Computed values

(01-15) LiNbO3-type ZnSnO₃ surface / PBEsol (remark: may be polar) / surface energy: 1.49 J/m2
RbAu3Ga2 (Pnma), (100) surface / r2SCAN / work function: 3.02 eV
LaGaOSe₂ (Pca2₁, no. 29), temperature: 900, bands: hse06, doping: 19 / Boltzmann transport with scattering in proportion to the density of states (r²SCAN's bands fitted to HSE06's, with spin-orbit coupling) / Seebeck coefficient with 10¹⁹ electrons per cm³ at 900 K, with scattering in proportion to the density of states: -397 μV/K / Seebeck coefficient with 10¹⁹ holes per cm³ at 900 K, with scattering in proportion to the density of states: 329 μV/K
FeCo₃Ni₃ (P6₃/m, no. 176) / r2SCAN / largest atomic moment: 2.98 μB / magnetisation: 1.57 T / size of the spin polarisation at Fermi level: 53 % / lead of parallel spins over the best other order: 97 meV per magnetic atom
YRu₂Al₁₀ (Cmcm, no. 63) / r2SCAN / magnetic moment: 0.00 μB/atom
MoN (P6₃/mmc, no. 194) / r²SCAN, from the Fermi surface / mean plasma frequency: 6.87 eV
Heusler Co₂MnSb / r2SCAN / width of the clear window above the lowest plasmon: 0.12 eV / width of the hyperbolic range of photon energy: 0.00 eV / chroma C*: 6 / lightness L*: 75 / redness a*: -6 / yellowness b*: -3
Sc4SbTe3 (I4/mmm) / r²SCAN+rVV10 / density: 5.65 g/cm³ / energy above competing phases: 50 meV/atom / cohesive energy: 4.67 eV/atom / states at Fermi level: 0.578 per eV per atom